DFT results

| Formula | Case | Functional | Remark | Result |
|---|---|---|---|---|
| OH-covered Cu2O(100) (5.6 bridging OH per nm²), a model for native Cu oxide | reaction Mo(MeCp)(CO)2(NO) → Mo(MeCp)(CO)(NO)* + CO (Mo(MeCp)(CO)2(NO) = dicarbonyl(methylcyclopentadienyl)(nitrosyl)molybdenum), 1.43 nm² cell, gas at 10 Pa | transition-state theory on rev-vdW-DF2//r2SCAN+rVV10 | this method missed its lab check on sticking probabilities; with estimated vibrations | log10 of the net turnover frequency in s⁻¹ at 150 °C, neglecting competing reactions -12.4; log10 of the net turnover frequency in s⁻¹ at 250 °C, neglecting competing reactions -10.4; log10 of the net turnover frequency in s⁻¹ at 350 °C, neglecting competing reactions -9.0; log10 of the net turnover frequency in s⁻¹ at 450 °C, neglecting competing reactions -8.0 |
| HfO2(-111) (monoclinic, hydroxylated, 2.3 terminal OH nm⁻² + 2.3 bridging OH nm⁻²) | F atom (bonded to Hf of the surface; accepting an H bond from O) of reacted XeF2 (split into Xe (on Hf) and 2 × F (on Hf)), coverage 0.76 per nm² | r2SCAN on r2SCAN+rVV10 geometries | other products may be lower | F Bader charge (ground state) -0.74 e; Bader charge of F with the core hole (hole charge included) 0.01 e; adsorbate's uptake of Bader electrons in response to core ionisation (overstates the charge transfer) 0.23 |
| Ru(CH3C(O)CHC(CH2)O)(acac) dissociation to Ru(acac) + CH3C(O)CHC(CH2)O (all species adsorbed on Ru(10-11)) | acac: acetylacetonate | optB88-vdW//rev-vdW-DF2 | the same calculation in rev-vdW-DF2 missed its lab check | activation energy from the adsorbed reactant 1.46 eV |
| bare copper(111) | reaction [CH3O3S]* + HfCp(NMe2)3 → NMe2* + [CH3O3S]Hf(C5H5)(NMe2)2* (HfCp(NMe2)3 = (cyclopentadienyl)tris(dimethylamido)hafnium) at a full inhibitor layer of methanesulfonic acid (bound by MeSO3H → CH3SO3* + ½ H2; 5.4 per nm²), less one molecule per cell,, 1.48 nm² cell, gas at 10 Pa | transition-state theory on r2SCAN+rVV10 | not checked against measurements; an unconfirmed saddle; the product can fall back, so it assumes a further step that takes 1 s; the reference layer relaxed to a lower form; with estimated vibrations | log10 of the net turnover frequency in s⁻¹ at 150 °C, neglecting competing reactions -9.4; log10 of the net turnover frequency in s⁻¹ at 250 °C, neglecting competing reactions -9.0; log10 of the net turnover frequency in s⁻¹ at 350 °C, neglecting competing reactions -9.9 |
| corundum (aluminum oxide) | interstitial Ir atom (Ir_i), charge -1 | r2SCAN meta-GGA | - | Bader charge of one Al atom 3.6 Å from the defect center 2.50 e |
| interstitial H in amorphous In2O3 | 180-atom sample no. 7, Fermi level at the conduction band minimum, against ½H2 | HSE06 hybrid DFT | a learned potential made the glass; not checked against measurements; corrected for the glass's own relaxation | defect formation energy at the lowest-energy site, q = +1 -1.32 eV |
| splitting of CH2CO* into co-products CH2* and CO* on the (0001) face of cobalt | - | rev-vdW-DF2 | this method missed its lab check | activation energy from the adsorbed reactant 0.06 eV; Ea,app (from the gas-phase reactant) -1.38 eV |
| single Cu adatom on one layer of pseudomorphic Ag on Pt(111) | - | RPBE | the same calculation in r2SCAN+rVV10 missed its lab check on metal adatoms; the added element's arrangement is assumed | adsorption energy relative to the free atom (negative = bound) -2.072 eV |